We ran DFT (PBEsol) on Ru diffusion along the coincidence interface between Cu (111) and the Ta-terminated (0001) face of WC-type TaN (matched at 4:3 surface cells, rotated by 30°, TaN strained by -0.6% and -0.6%) (remark: the same calculation in r2SCAN missed its lab check; an idealized interface) and found that its energy of the substitutional Ru above the most stable state of Ru there is 0.00 eV.